DFT results

- OH-terminated amorphous Al₂O₃ (7.2 OH nm⁻²), tricarbonyl(cycloheptatriene)molybdenum adsorbed on a full inhibitor layer of ethanol (bound by EtOH + OH* → C2H5O* + H2O; 5.4 per nm²), supercell area of 1.11 nm²: r2SCAN+rVV10 (remark: one patch of a glass that a learned potential made; the slab has a lower form) nearest-neighbour distance from the molecule's C to inhibitor H 2.47 Å, z-position of the precursor Mo relative to the top heavy atom of the undisturbed layer 1.6 Å, adsorbate net charge from Bader analysis 0.00 e